{"compound": "yttrium monoxide", "space_group": "R-3m", "method": "r2SCAN", "bulk modulus B [GPa]": 113}
{"compound": "TiZr3Hf5", "space_group": "P6_3/mcm", "method": "r2SCAN", "bulk modulus B [GPa]": 107}
{"compound": "Hf2ZnCaO6", "space_group": "R-3", "method": "r2SCAN", "bulk modulus B [GPa]": 151}
{"compound": "YIr2Si2", "space_group": "I4/mmm", "method": "r2SCAN", "bulk modulus B [GPa]": 188}
{"compound": "W9Re", "space_group": "P4/mmm", "method": "r2SCAN", "bulk modulus B [GPa]": 327}
{"compound": "Mn2Ti4O", "space_group": "Fd-3m", "method": "r2SCAN", "bulk modulus B [GPa]": 124}
{"compound": "Hf3B2N2", "space_group": "P6_3/mmc", "method": "r2SCAN", "bulk modulus B [GPa]": 266}
{"compound": "aluminum tantalate", "space_group": "P2/c", "method": "r2SCAN", "bulk modulus B [GPa]": 231}
{"compound": "GaIrTi6", "space_group": "Pm-3", "method": "PBEsol", "bulk modulus B [GPa]": 148}
{"compound": "Sc2YB6", "space_group": "P6/mmm", "method": "r2SCAN", "bulk modulus B [GPa]": 185}
{"compound": "Hf3Si", "space_group": "P4_2/n", "method": "r2SCAN", "bulk modulus B [GPa]": 134}
{"compound": "Zn2BeP2", "space_group": "P4_2/nmc", "method": "r2SCAN", "bulk modulus B [GPa]": 72}
{"compound": "Ta5B6", "space_group": "Cmmm", "method": "r2SCAN", "bulk modulus B [GPa]": 306}
{"compound": "OsRe5Ti14ScB18", "space_group": "Amm2", "method": "r2SCAN", "bulk modulus B [GPa]": 256}
{"compound": "AlHf4C3", "space_group": "P6_3/mmc", "method": "r2SCAN", "bulk modulus B [GPa]": 178}
{"compound": "Ta2BiY2LaO12", "space_group": "P2/c", "method": "r2SCAN", "bulk modulus B [GPa]": 139}
{"compound": "Ti2Ir5Ga", "space_group": "P4/mmm", "method": "r2SCAN", "bulk modulus B [GPa]": 282}
{"compound": "tristrontium aluminate", "space_group": "I4/mmm", "method": "r2SCAN", "bulk modulus B [GPa]": 134}
{"compound": "NiTaB", "space_group": "Pnma", "method": "r2SCAN", "bulk modulus B [GPa]": 291}
{"compound": "Ta3N", "space_group": "C2/m", "method": "r2SCAN", "bulk modulus B [GPa]": 254}
{"compound": "Ti3Ta5C4", "space_group": "Pmc21", "method": "r2SCAN", "bulk modulus B [GPa]": 234}
{"compound": "LaBN2", "space_group": "R-3c", "method": "r2SCAN", "bulk modulus B [GPa]": 144}
{"compound": "AlNa2Si3ON5", "space_group": "P3_1", "method": "r2SCAN", "bulk modulus B [GPa]": 178}
{"compound": "SnTi2PbBa4O12", "space_group": "P4/mmm", "method": "r2SCAN", "bulk modulus B [GPa]": 159}
{"compound": "Be3Ni2Zr", "space_group": "Cmmm", "method": "r2SCAN", "bulk modulus B [GPa]": 161}
{"compound": "In3Sr7O2", "space_group": "Cmmm", "method": "r2SCAN", "bulk modulus B [GPa]": 40}
{"compound": "Be15Pt8Ta6", "space_group": "Fm-3m", "method": "r2SCAN", "bulk modulus B [GPa]": 219}
{"compound": "Mn2Ga5", "space_group": "P4/mbm", "method": "r2SCAN", "bulk modulus B [GPa]": 84}
{"compound": "dizirconium silicide", "space_group": "I4/mcm", "method": "r2SCAN", "bulk modulus B [GPa]": 132}
{"compound": "TiTa2GeCN", "space_group": "P63mc", "method": "r2SCAN", "bulk modulus B [GPa]": 231}
{"compound": "tellurium trioxide", "space_group": "Pnma", "method": "r2SCAN+rVV10", "bulk modulus B [GPa]": 123}
{"compound": "AlOs2Ta5Zr4", "space_group": "Amm2", "method": "r2SCAN", "bulk modulus B [GPa]": 178}